Calculated properties

a MgZnTe2(11-20) slab (P3m1, #156) (13.4 Å thick film) was studied in PW91 (remark: doubtful: it includes the strain energy of another functional's geometry), where its E_surf equals 0.28 J m⁻².